PET-MAD-S 1.6+D3(BJ) (machine-learned potential) gives trigonal BaCa$_2$F$_6$ in P-3m1 (P3m1 configuration, 17% heteroatomic pairs) an E − E(P-3m1 order, 33% unlike pairs) of -3.570 meV atom⁻¹.
PBEsol predicts that trigonal Sc$_3$C$_2$F in P-3m1 (P3m1 configuration, 33% heteroatomic pairs) has an E − E(P-3m1 order, 33% unlike pairs) of -0.002 meV atom⁻¹.
PBEsol gives trigonal ScInAlN$_3$ in P3m1 (P3m1 configuration, 17% heteroatomic pairs) an E − E(P-3m1 order, 33% unlike pairs) of -9.787 meV atom⁻¹.
r2SCAN gives trigonal VHfTaC$_3$ in P3m1 (remark: doubtful: it includes the strain energy of another functional's geometry) an E − E(P-3m1 order, 33% unlike pairs) of -1.651 meV atom⁻¹.
rigid-ion Morse (force field) predicts that trigonal BaSr$_2$O$_3$ in P-3m1 (P3m1 configuration, 33% heteroatomic pairs) has an E − E(P-3m1 order, 33% unlike pairs) of 0.000 meV atom⁻¹.
r2SCAN+rVV10 predicts that trigonal Hf$_3$S$_4$Se$_2$ in P3m1 (remark: doubtful: it includes the strain energy of another functional's geometry) has an E − E(P-3m1 order, 33% unlike pairs) of -0.017 meV atom⁻¹.
HSEsol gives trigonal Pb$_2$GeSe$_3$ in P3m1 (P3m1 configuration, 33% heteroatomic pairs) (remark: doubtful: it includes the strain energy of another functional's geometry) an E − E(P-3m1 order, 33% unlike pairs) of 0.147 meV atom⁻¹.
r2SCAN+SOC gives LaIn2N3 in P-3m1 (P3m1 order with 33% unlike pairs) an E − E(P-3m1 order, 33% unlike pairs) of 2.525 meV atom⁻¹.
PBEsol gives trigonal K$_2$NaCl$_3$ in P3m1 (P3m1 configuration, 33% heteroatomic pairs) (remark: doubtful: it includes the strain energy of another functional's geometry) an E − E(P-3m1 order, 33% unlike pairs) of -0.016 meV atom⁻¹.